Simulation summary

DFT-PBEsol gives neutral antisite cobalt on the phosphorus sublattice (CoP) (next to 3 Co and 2 Ni) in Ni₃Co₃P₂As₄ (space group Cm) (supercell size: 24 atoms) an avg. 1NN radial relaxation around the defect (+ outward, − inward) of 0.150 Å and a largest displacement of a host atom of 0.326 Å.
DFT-PBEsol gives a neutral P-on-Al antisite (next to 1 P and 3 Sb) in Al2PSb (space group R3m) (28-atom cell) an avg. 1NN radial relaxation around the defect (+ outward, − inward) of 0.048 Å and a largest displacement of a host atom of 0.237 Å.
r2SCAN+D3(BJ) predicts that a neutral bromine vacancy (VBr) in zirconium nitride bromide (ZrNBr) (space group Pmmn) (supercell size: 24 atoms) has an avg. 1NN radial relaxation around the defect (+ outward, − inward) of 0.054 Å and a largest displacement of a host atom of 0.106 Å.
DFT-PBE predicts that a neutral aluminum vacancy (VAl) (next to 1 As and 3 P) in Al₂PAs (space group R3m) (supercell size: 28 atoms) has an avg. 1NN radial relaxation around the defect (+ outward, − inward) of 0.020 Å and a largest displacement of a host atom of 0.188 Å.
DFT-PBEsol gives a neutral lithium vacancy (VLi) (site 3 of 3) in Li₅Cl₄Br (space group Immm) (supercell size: 30 atoms) an avg. 1NN radial relaxation around the defect (+ outward, − inward) of 0.030 Å and a largest displacement of a host atom of 0.114 Å.
DFT-PBEsol gives a neutral nitrogen vacancy (VN) in δ-hafnium nitride (supercell size: 32 atoms) an avg. 1NN radial relaxation around the defect (+ outward, − inward) of 0.005 Å and a largest displacement of a host atom of 0.022 Å.
DFT-PBE predicts that a neutral yttrium vacancy (VY) in Ga₅CoY (space group P4/mmm) (supercell size: 28 atoms) has an avg. 1NN radial relaxation around the defect (+ outward, − inward) of -0.129 Å and a largest displacement of a host atom of 0.164 Å.
rev-vdW-DF2 predicts that a neutral molybdenum vacancy (VMo) in MoTaSe₄ (space group P6̄m2) (supercell size: 24 atoms) has an avg. 1NN radial relaxation around the defect (+ outward, − inward) of -0.002 Å and a largest displacement of a host atom of 0.029 Å.